Calculated properties

As measured, unstrained MgWO4 (wolframite, P2/c) has a band gap of 4.06 eV (direct, optical absorption).
Q: What does HSEsol give for wolframite-type MgWO4 in P2/c (+3.38% shear strain between [100] and [010])?
A: The calculated E_g (direct) is 4.903 eV.

Q: What does DFT-r2SCAN give for tetragonal BiF2Pb2SbZn2 in P4mm, tetragonal (remark: without LO-TO splitting)?
A: The highest-frequency Γ mode without LO–TO splitting is 209 cm-1.

Task: estimate the DFT-PBEsol result for In2SSe2 in Imm2 (remark: doubtful).
Answer: ⟨ε_∞⟩ 7.882 and orientationally averaged refractive index in the long-wavelength limit 2.808

Task: estimate the HSE06+BSE result for tetragonal Cs2FrO4Ta in I-42m, tetragonal.
Answer: exciton binding energy (lowest direct state) 0.753 eV and n at 589 nm including e–h interaction 1.788

Q: What does PET-OMat-S (machine-learned potential) give for orthorhombic Cr5Pt in Cmmm, orthorhombic?
A: The wavenumber of the lowest-lying optical phonon at the Brillouin zone centre (negative if imaginary) is 59.11 cm-1.

Task: estimate the DFT-PBEsol result for monoclinic Bi2La2O4SSe in Pm, monoclinic.
Answer: ε_s 27.4

Task: estimate the DFT-PBEsol result for trigonal ordered Sc1.5In0.5YN3 in P3m1, trigonal.
Answer: elastic Debye temperature θ_D 663.5 K

Task: estimate the DFT-PBEsol result for monoclinic Al2BN3 in Cc, monoclinic (+1% (100) biaxial strain).
Answer: volume 8.9 Å^3/atom

Task: estimate the PET-MAD-S 1.6 (machine-learned potential) result for tetragonal ordered Mg0.5Cd0.5S0.5Se0.5 in P4/mmm, tetragonal.
Answer: bulk elastic modulus 72 GPa

Q: What does DFT-r2SCAN give for VWAuPt in Pmmm?
A: The calculated E_g is 0.00 eV.

Q: What does PET-MAD-S 1.6 (machine-learned potential) give for cubic AuCl3K4 in Pm-3m, cubic?
A: The polycrystalline longitudinal sound velocity is 3.243 km s⁻¹, the transverse elastic wave velocity in the polycrystal is 1.917 km s⁻¹ and the elastic Debye temperature θ_D is 197.9 K.

Q: What does r2SCAN-L give for In3GaAlAs5 in Cm?
A: The volume is 26.3 Å^3/atom.